Simulation summary

## TS2 of the aqueous Ge(SiH3)2F-SiH3 + H2O reaction (Ge–Si cleavage, cluster model of SiGe), 3 further explicit waters, in pure water, associative path; at this point: Ge-Si breaks and 2 H transfers
B3LYP-D4/C-PCM results
d(Ge–Si) for the bond to the leaving group: 3.813 angstrom
absolute value of the imaginary frequency: 812 1/cm

## second intermediate in the aqueous oxidation of the Ge-Si bond of Ge(OSiH3)2(SiH3)-SiH3 (a cluster model of SiGe under its native oxide) by HO2⁻, 3 further explicit waters, etchant at 1 mol/L, multistep oxidation; at this point: with the bond broken and nothing in its place
B3LYP-D4/C-PCM results
d(Ge–Si) for the bond to the leaving group: 5.279 angstrom

## second TS of F⁻-induced Ge–Si bond scission in aqueous GeH2(SiH3)-SiH3 (a molecular model of SiGe), 3 further explicit waters, etchant at 1 mol/L, direct path with no adduct; at this point: H transfer
B3LYP-D4/C-PCM results
d(Ge–Si) for the bond to the leaving group: 4.198 angstrom
absolute value of the imaginary frequency: 1060 1/cm

## fourth transition state in the aqueous cleavage of the Ge-Si bond of Ge(SiH3)F2-SiH3 (a cluster model of SiGe) by F⁻, 3 further explicit waters, etchant at 1 mol/L, associative path; at this point: H transfer
B3LYP-D4/C-PCM results
d(Ge–Si) for the bond to the leaving group: 4.255 angstrom
absolute value of the imaginary frequency: 555 1/cm

## transition state in the aqueous cleavage of the Ge-Si bond of Ge(SiH3)2(OH)-SiH3 (a cluster model of SiGe) by HF, 3 further explicit waters, etchant at 1 mol/L, direct path with no adduct; at this point: Ge-F forms, Ge-Si breaks and 2 H transfers
B3LYP-D4/C-PCM results
d(Ge–Si) for the bond to the leaving group: 3.475 angstrom
absolute value of the imaginary frequency: 473 1/cm
bond-forming Ge–F distance: 1.855 angstrom
∠(forming bond, bond to LG): 172 °

## third transition state in the aqueous oxidation of the Ge-Si bond of Ge(SiH3)3-SiH3 (a cluster model of SiGe) by HO2⁻, 3 further explicit waters, etchant at 1 mol/L, multistep oxidation; at this point: Ge-O forms and O-O breaks
B3LYP-D4/C-PCM results
d(Ge–Si) for the bond to the leaving group: 5.138 angstrom
absolute value of the imaginary frequency: 387 1/cm
bond-forming Ge–O distance: 2.817 angstrom
∠(forming bond, bond to LG): 17 °

## the second intermediate in the aqueous oxidation of the Ge-Si bond of Ge(SiH3)(OH)2-SiH3 (a cluster model of SiGe) by HO2⁻, 3 further explicit waters, etchant at 1 mol/L, multistep oxidation; at this point: with the bond whole
B3LYP-D4/C-PCM results
d(Ge–Si) for the bond to the leaving group: 2.441 angstrom

## first transition state in the aqueous oxidation of the Ge-Si bond of Ge(SiH3)2(OH)-SiH3 (a cluster model of SiGe) by HO2⁻, 3 further explicit waters, etchant at 1 mol/L, multistep oxidation; at this point: Si-O forms
B3LYP-D4/C-PCM results
d(Ge–Si) for the bond to the leaving group: 2.402 angstrom
absolute value of the imaginary frequency: 39 1/cm

## the first transition state in the aqueous oxidation of the Ge-Si bond of GeH2(SiH3)-SiH3 (a cluster model of SiGe) by H2O2 with F⁻, 3 further explicit waters, etchant at 1 mol/L, its parts already together, multistep oxidation; at this point: Si-F forms
B3LYP-D4/C-PCM results
d(Ge–Si) for the bond to the leaving group: 2.454 angstrom
absolute value of the imaginary frequency: 121 1/cm

## the second transition state in the aqueous oxidation of the Ge-Si bond of GeH(GeH3)(SiH3)-SiH3 (a cluster model of SiGe) by H2O2, 3 further explicit waters, etchant at 1 mol/L, multistep oxidation; at this point: Ge-O forms and O-O breaks
B3LYP-D4/C-PCM results
d(Ge–Si) for the bond to the leaving group: 5.031 angstrom
absolute value of the imaginary frequency: 407 1/cm
bond-forming Ge–O distance: 2.797 angstrom
∠(forming bond, bond to LG): 20 °

## intermediate that forms as NH3 cleaves the Ge–Si bond of an aqueous Ge(SiH3)(OH)2-SiH3 cluster representing SiGe, 3 further explicit waters, etchant at 1 mol/L, direct path with no adduct; at this point: with the bond broken and a new group on the center
B3LYP-D4/C-PCM results
d(Ge–Si) for the bond to the leaving group: 4.126 angstrom
Ge-N bond length (entering group): 1.972 angstrom
angle between the newly formed bond and the leaving-group bond: 122 °

## gaseous Ge(SiMe3)Cl3⁻, doublet, anion of: trichloro(trimethylsilyl)germane
ωB97X-D3(BJ) results
r(Ge-Si): 2.386 angstrom
center-to-ligand d_min(Ge–Cl): 2.237 angstrom
max. central atom-ligand distance d(Ge-Cl): 2.406 angstrom
smallest angle between two Ge–Cl bonds at the same Ge atom: 101 °
max. bond angle Cl-Ge-Cl: 153 °
smallest Cl–Ge–Si bond angle: 96 °

## the second intermediate in the aqueous cleavage of the Ge-Si bond of GeHF2-SiH3 (a cluster model of SiGe) by F⁻, 3 further explicit waters, etchant at 1 mol/L, associative path; at this point: adduct
B3LYP-D4/C-PCM results
d(Ge–Si) for the bond to the leaving group: 2.417 angstrom
Ge-O bond length (entering group): 2.322 angstrom
angle between the newly formed bond and the leaving-group bond: 86 °

## third transition state in the aqueous cleavage of the Ge-Si bond of GeH(SiH3)F-SiH3 (a cluster model of SiGe) by F⁻, 3 further explicit waters, etchant at 1 mol/L, associative path; at this point: H transfer
B3LYP-D4/C-PCM results
d(Ge–Si) for the bond to the leaving group: 4.145 angstrom
absolute value of the imaginary frequency: 1069 1/cm

## TS2 (aqueous Ge–Si cleavage by OH⁻, GeH2(OH)-SiH3 cluster model of SiGe), 3 further explicit waters, etchant at 1 mol/L, associative path; at this point: Ge-Si breaks
B3LYP-D4/C-PCM results
d(Ge–Si) for the bond to the leaving group: 3.147 angstrom
absolute value of the imaginary frequency: 109 1/cm

## aqueous GeH3-SiH3, before any attack on the bond shown by the dash
B3LYP-D4/C-PCM results
d(Ge–Si) for the bond to the leaving group: 2.390 angstrom